Simulation summary

silicon dangling bond back-bonded to three oxygen atoms near the interface of SiO2 with Si0.5Ge0.5(001) coherently strained to Si, 3.6 Å into the amorphous SiO2 from interface 2, total charge 0, reaction: Si-H + NH3 → Si-NH2 + H2 / RPBE (remark: one path at one site in one model; the reactants have a lower arrangement; the products have a lower arrangement; not checked against measurements) / E_FS − E_IS -0.33 eV
Ge dangling bond back-bonded to three Ge atoms near the HfO2/Ge(001) interface, 0.7 Å into the Ge from interface 2, the lower (001) face of Ge against HfO2, total charge 0, reaction: Ge-H + H′2 → Ge-H′ + HH′ / RPBE (remark: one path at one site in one model; an end point may not be fully relaxed; the path dips below its start; not checked against measurements) / E_FS − E_IS 0.00 eV
O vacancy near the interface of SiO2 on polar Al0.25Ga0.75N surfaces, 5.9 Å into the amorphous SiO2 from interface 1, the metal face, (0001), of Al0.25Ga0.75N against SiO2, total charge 0, reaction: among the atoms of Si-Si + H2, a step that breaks H-H and forms Si-H and Si-H / r2SCAN+rVV10 (remark: one path at one site in one model; may include a change elsewhere in the stack; the reactants have a lower arrangement; not checked against measurements) / E_FS − E_IS -2.82 eV
oxygen vacancy (V_O) close to the interface between amorphous HfO2 and amorphous Al2O3, 1.9 Å into the amorphous HfO2 from interface 1, total charge +2, reaction: H in the O vacancy + H on a nearby anion → the vacancy + H2 / HSE (remark: one path at one site in one model; the vacancy has moved by the end; the reactants have a lower arrangement; not checked against measurements) / E_FS − E_IS -1.78 eV